First-principles data

Q: What does r2SCAN give for RaGd2PtO5 [P4/mbm]?
A: The ΔEf is -2.86 eV/atom.

Q: What does r2SCAN give for CeHo2TmN4 [P2/m]?
A: The ΔEf is -1.95 eV/atom.

Task: estimate the r2SCAN result for YNi3Ge2 [C2/m].
Answer: ΔEf -0.62 eV/atom

Q: What does r2SCAN give for ScNb5C3 [C2/m]?
A: The ΔEf is -0.53 eV/atom.

Task: estimate the r²SCAN+rVV10 result for C8H11Br3Ti [P-1].
Answer: ΔEf -0.35 eV/atom

Q: What does r2SCAN give for Ca3ZnO4 [Pmn21]?
A: The ΔEf is -2.70 eV/atom.

Q: What does r²SCAN+rVV10 give for Y6TeSe5 [C2/m]?
A: The ΔEf is -1.95 eV/atom.

Task: estimate the r²SCAN+rVV10 result for KGe2Cl5 [I4/mcm].
Answer: ΔEf -1.32 eV/atom